Calculated properties

At the ωB97X-D3(BJ) level, gaseous ScCl2I⁺ (doublet, cation of: dichloroiodoscandium) shows a shortest distance from the central scandium atom to a ligand chlorine atom of 2.198 Å, a longest Sc–Cl distance from the central atom to a ligand of 2.249 Å, a d(Sc–I) of 2.747 Å, a ∠Cl–Sc–Cl of 122 degrees, a smallest Cl–Sc–I bond angle of 77 degrees and a θ<sub>max</sub>(Cl–Sc–I) of 117 degrees.
According to PBE0-D3(BJ), gaseous [ScCl3]2 has a min. d(Sc-Cl) (central atom–ligand) of 2.259 Å, a maximum centre–ligand Sc–Cl bond distance of 2.466 Å, an IAO atomic charge at the Sc center of 1.21 e, a Bader charge of the central Sc atom of 1.99 e and a through-space distance between the two central atoms of 3.549 Å.
At the ωB97X-D3(BJ) level, gaseous ScCl3(SMe2)⁻ (doublet, anion of: trichloro(dimethyl sulfide)scandium) shows a shortest distance from the central scandium atom to a ligand chlorine atom of 2.417 Å, a longest Sc–Cl distance from the central atom to a ligand of 2.457 Å, a d(Sc–S) of 2.672 Å, a min ∠Cl-Sc-Cl of 113 degrees, a maximum bond angle θ(Cl-Sc-Cl) of 124 degrees and a smallest Cl–Sc–S bond angle of 82 degrees.